Within HSE06@PBE, AgLiCl2 (space group P4/mmm) is found to have a calculated band gap of 2.82 eV.